DFT results

* 2H-WSe2 in P63/mmc, vacancy of W next to interstitial H, 2H polytype, at the measured lattice, charge -1, atom: W with 1 H at 1.86 Å and 6 Se at 2.53 to 2.55 Å, 1.9 Å from the defect: PBEsol ΔSCF on r2SCAN geometries (remark: such values missed their lab check, which had only other elements; the ground state's spin is unsure) ΔBE(W 4f) vs. defect-free bulk -0.23 eV